Compound  Space group  Theory  Undoped conductivity over relaxation time (best conducting, 600 K) [×10¹⁸ per Ω m s]  Undoped conductivity over relaxation time (best conducting, 900 K) [×10¹⁸ per Ω m s]  Undoped conductivity over relaxation time (second, 600 K) [×10¹⁸ per Ω m s]  Undoped conductivity over relaxation time (second, 900 K) [×10¹⁸ per Ω m s]  Undoped conductivity over relaxation time (third, 600 K) [×10¹⁸ per Ω m s]  Undoped conductivity over relaxation time (third, 900 K) [×10¹⁸ per Ω m s]
monoclinic Zn2Sn2SbP3  C2  HSE06 + spin-orbit coupling  0.00019  0.010  0.00014  0.0079  0.00010  0.0056